{"formula": "SiO2(101) (α-cristobalite, 4.9 single silanols/nm²)", "case": "band of the antisymmetric C-H stretch of CH3 bonded to Si (6 modes per cell) at the reacting site before the step O-SiMe3* + Sn(NMe2)4 → O-Sn(NMe2)3* + SiMe3(NMe2) (earlier: SiMe3(NMe2) binds at O-H and loses NMe2 as HNMe2), 1.6 nm² cell", "xc": "DFT (PBEsol)", "remark": "not checked against measurements; rough, from few k-points", "absolute IR intensity A per cell (E ∥ surface, both directions summed) [km/mol]": 15}